First-principles data

[harmonic transition-state theory on r²SCAN+rVV10//rev-vdW-DF2] elementary step cyclo[C(C(CH2)(CH3))CHCHC(CH3)CHCH]* + O* -> cyclo[C(C(CH2)2)CHCHC(CH3)CHCH]* + OH* on the Ru(10-15) surface (remark: the same calculation in rev-vdW-DF2 missed its lab check on barriers): log10 of the forward rate constant in s⁻¹ at 200 °C, per site at unit coverages = -2.4, log10 of the forward rate constant in s⁻¹ at 300 °C, per site at unit coverages = 0.3, log10 of the forward rate constant in s⁻¹ at 400 °C, per site at unit coverages = 2.1, lg(k_rev/s⁻¹) at 300 °C, site-normalised, unit coverages = -1.0
[rev-vdW-DF2] the reaction Ir(MeCp)(chd)* → Ir(cyclo[CH2CHCHCHCHCH])(MeCp)* + H* on Ir(111) precovered with 5.6 NH per nm², 1.61 nm² cell, chd: 1,3-cyclohexadiene (remark: the layer has a lower arrangement that the search missed; the search may have missed a lower arrangement of the layer): C-H bond length in the transition state (breaking bond) = 1.58 Å, abs(ν_imag) at the TS, rigid slab = 862 cm-1, net QTAIM charge on the adsorbate in the transition state = -0.02 e, E_ZPE(TS) − E_ZPE(IS) = -0.18 eV
[DD-PBE0 on HSE06 geometries] quartz (SiO2) (No. 154), B_Si-N_O associate, charge -1, spin 1/2, about C1 symmetry, nucleus: Si with 3 O at 1.63 Å and 1 N at 1.69 Å, 1.69 Å from the atom with the most spin (remark: the isotropic part lacks core polarization): Si-29 contact hyperfine constant = 49.7 MHz, b(²⁹Si) (A∥ = a + 2b) = -2.13 MHz
[r²SCAN + T-matrix and Boltzmann transport] α-BeO, vacancy on O's site, isotropic average, with 1e20 neutral defects per cm³ (remark: this method missed its lab check; a lower structure may have been missed; this charge state may not be the stable one): κL (300 K, boundary MFP 20 nm) = 47.3 W/m·K, κL (300 K, boundary MFP 100 nm) = 109 W/m·K, κL (300 K, boundary MFP 1000 nm) = 182 W/m·K
[RPBE ΔSCF on r²SCAN+rVV10 geometries] adsorbate-free Mo(110), Cl atom (bonded to Ti, and to Mo of the surface; one of 2 alike) of intact adsorbed TiCl4, surface coverage 0.89 nm⁻² (remark: its lab check passed, but had no case like this; partly dissociated, with a bond stretched by over 18%; at best metastable, as a reacted form is lower): Cl 2p3/2 BE (vs. EF, one-point calibration to experiment) = 198.93 eV
[r2SCAN] low-density non-crystalline InGaZnO4 (mass density 5.24 g/cm³), Zn atom (bonded to 4 O; 3.15 Å from the defect) at interstitial H (charge +1; as a hydroxyl; nearest metals Ga at 2.3 Å, Zn at 2.6 Å, In at 2.6 Å, Zn at 3.1 Å and Zn at 3.4 Å) (remark: such values missed their lab check; a learned potential made the glass): ⁶⁷Zn quadrupolar coupling constant C_Q = -20.2 MHz, ηQ = 0.34
[PBEsol] Pca2_1 HfO2 with 12.5 cat.% La clustered on adjacent cation sites and compensating V_O on 3.12% of O sites, variable-cell relaxation to zero stress, Hf28La4O62 supercell (remark: not checked against measurements; the polar phase is strongly distorted): average high-frequency dielectric constant ε∞ = 5.04
[r²SCAN+rVV10] Si40C44H60 model of a-SiC:H at 42 at% H, one H2O molecule, single-cell bottleneck, ring: 9 Si + 9 C, centre to nearest atom of unperturbed glass: 1.53 Å, shortest contact: H–H 1.79 Å (remark: the glass is a bond-switching model): length of the diffusive jump over the energy barrier = 4.5 Å, max. net displacement of a matrix atom in the diffusion jump = 2.0 Å, diffusion barrier of that individual hop from its less stable site, with coarser settings = 0.93 eV, hopping barrier for that one jump from its deeper minimum, using coarser settings = 1.22 eV